Calculated properties

Crystal; Symmetry; System; Theory; Remark; Average DOS within approximately ±0.2 eV of the Fermi level [states/eV per atom]; avg. Fermi velocity vF [10⁵ m/s]; Spin polarisation in the vicinity of the Fermi level [%]; Maximum spin magnetic moment on a single atom [μ_B]
HfMnN2; P3m1; at the lattice parameters of ZnHfN2; LDA; doubtful: the cell isn't fully relaxed; 0.714; 2.431; -22.21; 1.045